compound & symmetry & functional & result \\
\hline
TaCo2Cu & P3m1 & DFT (PBEsol) & density ρ 11.78 g/cm3; average nearest-neighbor distance ⟨d$_{NN}$⟩ 2.490 Å; cell parameter a 2.655 Å; unit-cell edge length c 8.364 Å; ⟨d⟩ from the Ta site to its 12 NNs 2.694 Å \\
Li3SbO4 & Pmn21 & DFT (PBEsol) & density ρ 3.773 g/cm3; average nearest-neighbor distance ⟨d$_{NN}$⟩ 1.917 Å; cell parameter a 6.456 Å; unit-cell edge length b 5.571 Å; unit-cell edge length c 5.055 Å; ⟨d⟩ from the Sb site to its 4 NNs 1.896 Å \\